DFT-PBEsol gives Na2Cu2ZrTe4 (space group C2/m) (remark: without LO-TO splitting) a highest phonon wavenumber at q = 0 (without LO–TO splitting) of 198 cm⁻¹. DFT-r2SCAN gives As2 Ga4 N1 P1 (space group #160) (remark: without LO-TO splitting) a highest phonon wavenumber at q = 0 (without LO–TO splitting) of 584 cm⁻¹. DFT-PBEsol predicts that Be1 Cd4 S4 Se1 (space group #160) (remark: without LO-TO splitting) has a highest phonon wavenumber at q = 0 (without LO–TO splitting) of 605 cm⁻¹. DFT-PBEsol predicts that Mo1 Ru2 V3 (space group #123) (remark: without LO-TO splitting) has a highest phonon wavenumber at q = 0 (without LO–TO splitting) of 305 cm⁻¹. PET-MAD-S 1.6 (machine-learned potential) gives C1 Ga2 Ti6 (space group #123) ([001] axis strained uniaxially by -1%) (remark: without LO-TO splitting) a highest phonon wavenumber at q = 0 (without LO–TO splitting) of 705 cm⁻¹. DFT-HSE06 predicts that C2 Hf1 Ti1 (space group #166) (remark: without LO-TO splitting) has a highest phonon wavenumber at q = 0 (without LO–TO splitting) of 732 cm⁻¹. MACE-MPA-0 (machine-learned potential) predicts that Si1 Ta1 Ti1 (space group #63) (remark: without LO-TO splitting) has a highest phonon wavenumber at q = 0 (without LO–TO splitting) of 459 cm⁻¹. DFT-PBEsol predicts that Cr1 V3 Zr2 (space group #166) (remark: without LO-TO splitting) has a highest phonon wavenumber at q = 0 (without LO–TO splitting) of 284 cm⁻¹. DFT-HSE06 predicts that NiAuIn (space group Imma) (remark: without LO-TO splitting) has a highest phonon wavenumber at q = 0 (without LO–TO splitting) of 243 cm⁻¹. DFT-HSE06 predicts that CaCu4P2 (space group R-3m) (+1% biaxial strain in the (0001) plane) (remark: without LO-TO splitting) has a highest phonon wavenumber at q = 0 (without LO–TO splitting) of 290 cm⁻¹. DFT-r2SCAN predicts that Bi1 Mg2 Rb2 Sb1 (space group #99) (remark: without LO-TO splitting) has a highest phonon wavenumber at q = 0 (without LO–TO splitting) of 254 cm⁻¹. DFT-r2SCAN predicts that Al1 N3 Sc2 (space group #139) (1.5 GPa) (remark: without LO-TO splitting) has a highest phonon wavenumber at q = 0 (without LO–TO splitting) of 745 cm⁻¹. DFT-PBEsol gives TaAsO5 (space group P4/nmm) (remark: without LO-TO splitting) a highest phonon wavenumber at q = 0 (without LO–TO splitting) of 985 cm⁻¹. optB86b-vdW gives hafnium monosulfide (space group #109) (remark: without LO-TO splitting) a highest phonon wavenumber at q = 0 (without LO–TO splitting) of 358 cm⁻¹. MACE-MPA-0 (machine-learned potential) gives Ag6 Al1 (space group #12) (remark: without LO-TO splitting) a highest phonon wavenumber at q = 0 (without LO–TO splitting) of 177 cm⁻¹. Stillinger-Weber (force field) predicts that Zn5S2SeTe2 (space group Cm) (-2% biaxial strain in the (001) plane) (remark: without LO-TO splitting) has a highest phonon wavenumber at q = 0 (without LO–TO splitting) of 441 cm⁻¹.